Computed values

When an In atom (bonded to 5 O; 2.59 Å from the defect) at an O vacancy holding two H (charge +2; as one H on metal and a hydroxyl; the missing O was bonded to 2 In and 1 Ga; nearest metals Ga at 1.8 Å, In at 2.1 Å, In at 3.0 Å, Ga at 3.7 Å and Ga at 3.7 Å) in amorphous InGaZnO4 is calculated with HSE06 on r2SCAN geometries (remark: such values missed their lab check, which had only other elements; a learned potential made the glass), the ¹¹⁵In NMR quadrupolar coupling parameter C_Q is 262 MHz. We ran r2SCAN ΔSCF on r2SCAN+rVV10 geometries on a C atom (bonded to 2 C and O, and to Ta of the surface) of intact adsorbed acetylacetone (enol) on distorted, bare (100) slab of cubic TaN (coverage 0.65 per nm²) (remark: not checked against measurements; the thin slab distorts; the surface is metastable, as it has a lower form; the slab is probably too thin, so it may be 0.4 eV off; at best metastable, as a reacted form is lower) and found that its core-level C 1s binding-energy shift (relative to C bonded to O and 2 C in gaseous Hacac, 1.31, 1.38 and 1.49 Å from its heavy neighbours, after adding the adsorbate-free surface's work function) is -3.82 eV, its initial-state part of the C 1s shift (relative to C bonded to O and 2 C in gaseous Hacac, 1.31, 1.38 and 1.49 Å from its heavy neighbours, after adding the adsorbate-free surface's work function) is -1.25 eV and its final-state (screening) part of the C 1s shift (relative to C bonded to O and 2 C in gaseous Hacac, 1.31, 1.38 and 1.49 Å from its heavy neighbours, after adding the adsorbate-free surface's work function) is -2.57 eV.